Computed values

Compound & System & Method & Remark & Result \\
\hline
gas-phase reaction Fe(dmap)2 → Fe(dmap) + dmap & dmap: 1-dimethylamino-2-propoxo & PBE0-D3(BJ) & a ground state's spin is unsure & length of the Fe-O bond to the dissociating ligand before dissociation 1.872 angstrom; length of the Fe-N bond to the dissociating ligand before dissociation 2.219 angstrom; total bond order to the leaving ligand (Wiberg-Mayer analysis) 0.68; Bader charge of the leaving ligand in the reactant -0.66 e; unrelaxed electronic dissociation energy 480 kJ/mol \\
gas-phase reaction Fe(hfac)3 → Fe(hfac)2 + hfac & hfac: hexafluoroacetylacetonato & PBE0-D3(BJ) & a ground state's spin is unsure & length of the Fe-O bond to the dissociating ligand before dissociation 2.014 angstrom; total bond order to the leaving ligand (Wiberg-Mayer analysis) 0.61; Bader charge of the leaving ligand in the reactant -0.67 e; unrelaxed electronic dissociation energy 330 kJ/mol \\
gas-phase reaction Fe(dmae)2 → Fe(dmae) + dmae & dmae: 2-dimethylaminoethoxo & PBE0-D3(BJ) & a ground state's spin is unsure & length of the Fe-O bond to the dissociating ligand before dissociation 1.874 angstrom; length of the Fe-N bond to the dissociating ligand before dissociation 2.225 angstrom; total bond order to the leaving ligand (Wiberg-Mayer analysis) 0.68; Bader charge of the leaving ligand in the reactant -0.66 e; unrelaxed electronic dissociation energy 474 kJ/mol \\
gas-phase reaction Fe(dmamp)2 → Fe(dmamp) + dmamp & dmamp: 1-dimethylamino-2-methyl-2-propoxo & PBE0-D3(BJ) & a ground state's spin is unsure & length of the Fe-O bond to the dissociating ligand before dissociation 1.871 angstrom; length of the Fe-N bond to the dissociating ligand before dissociation 2.221 angstrom; total bond order to the leaving ligand (Wiberg-Mayer analysis) 0.68; Bader charge of the leaving ligand in the reactant -0.66 e; unrelaxed electronic dissociation energy 484 kJ/mol \\